DFT results

r²SCAN gives rhombohedral Sc₃Cu₇Zn₂ (#166) an interband imaginary permittivity ε″ at 0.5 eV of 134, an interband imaginary permittivity ε″ at 0.75 eV of 51, an interband imaginary permittivity ε″ at 1 eV of 30, an interband imaginary permittivity ε″ at 1.25 eV of 26, an interband imaginary permittivity ε″ at 1.5 eV of 17 and an interband imaginary permittivity ε″ at 2 eV of 11.

r²SCAN predicts that tetragonal CaSc₃Zn₄ (#123) has an absolute value of eQV_zz/h at the zinc nucleus of 3.21 MHz and a highest NQR transition frequency for Zn of 0.885 MHz.

r²SCAN+rVV10 shifted to the HSE06 gap gives triclinic C₂₆H₄₂Cl₄N₄O (#1) a direct absorption edge (α = 1 μm⁻¹) of 4.06 eV, a calculated onset–gap separation (E_onset − E_gap) of 0.01 eV, a direct absorption edge (α = 10 μm⁻¹) of 4.35 eV, a linear absorption coefficient (direct transitions, 589 nm) of 0.00 per μm and a photovoltaic efficiency limit of a 0.5 μm film from direct optical transitions of 0.0 %.

r²SCAN+rVV10 predicts that monoclinic C₁₀H₂₂Cl₂CuN₂ (#5) has a pressure derivative of the band gap of -5.4 meV/GPa, a calculated derivative of the band gap with respect to ln V of 0.09 eV, a calculated hydrostatic deformation potential of the lowest direct gap (dE/d ln V) of 0.03 eV and an inverse volume compressibility of 15.8 GPa.

r²SCAN gives monoclinic Ba₂RhAu (#11) a closest Rh–Au contact distance of 2.82 angstrom and a closest Ba–Rh contact distance of 3.23 angstrom.

r²SCAN+rVV10 gives triclinic C₁₄H₈Cl₃N₃O₅Pb (#2) a calculated direct band gap with SOC of 3.02 eV.

r²SCAN predicts that cubic Mn₅GaSe₈ (#216) has a Fermi-level DOS projected onto Mn 3d orbitals (per eV per Mn atom) of 0.27, a Fermi-level DOS projected onto Ga 4s orbitals (per eV per Ga atom) of 0.018, a Fermi-level DOS projected onto Ga 4p orbitals (per eV per Ga atom) of 0.028 and a Fermi-level DOS projected onto Se 4p orbitals (per eV per Se atom) of 0.36.

r²SCAN gives tetragonal Cu₆AlSi (#123) a C11 of 208 GPa, a C12 of 133 GPa, a C13 of 138 GPa, a C33 of 201 GPa, a C44 of 96.2 GPa and a C66 of 95.9 GPa.

r²SCAN predicts that tetragonal KLa₅S₈ (#82) has a closest La–S contact distance of 2.89 angstrom and a closest K–S contact distance of 3.07 angstrom.

r²SCAN predicts that tetragonal U₂Co₂Sn (#127) has a density of states at the Fermi level with spin-orbit coupling of 1.14 per eV per atom.

r²SCAN predicts that Ti9Nb4Al11 (Cmmm) has a ρλ along the worst axis of 28.5 ×10⁻¹⁶ Ω m² and a spin polarization of the current of 6 %.

r²SCAN predicts that triclinic K₄SnAs₂F₁₄ (#2) has a ΔH_f of -2.75 eV/atom.

r²SCAN+rVV10 gives monoclinic C₆H₁₁NO₃S (#5) a ΔE(VB1–VB2) of 0.24 eV.

GW (G0W0 from r²SCAN) predicts that trigonal La₂O₂Se (#164) has a Z_VBM of 0.79 and a Z(CBM) of 0.81.

r²SCAN+rVV10 predicts that rhombohedral Ac₂Ga₂S (#166) has an interband imaginary permittivity ε″ at 0.5 eV of 19, an interband imaginary permittivity ε″ at 0.75 eV of 16, an interband imaginary permittivity ε″ at 1 eV of 12, an interband imaginary permittivity ε″ at 1.25 eV of 11, an interband imaginary permittivity ε″ at 1.5 eV of 14 and an interband imaginary permittivity ε″ at 2 eV of 18.

r²SCAN+rVV10 gives Mg4In3Bi4 (Immm) an electronic DOS at the Fermi energy of 0.32 per eV per atom.